When Au (Fm-3m) (+1.6% biaxial strain in the (001) plane) is calculated with r2SCAN, the density of states N(E) averaged over approximately EF ± 0.2 eV is 0.270 states/eV per atom and the mean Fermi speed is 14.17 10⁵ m/s. We ran revTPSS on TaMnP (P4/nmm) and found that its density of states N(E) averaged over approximately EF ± 0.2 eV is 0.462 states/eV per atom, its spin polarisation near the Fermi level is -7.59 % and its maximum site-projected spin moment is 1.764 μB.